Computed values

| crystal | case | theory | calculated min. direct gap [eV] |
|---|---|---|---|
| β-NaN3 | at 7.5 GPa | PBEsol | 4.124 |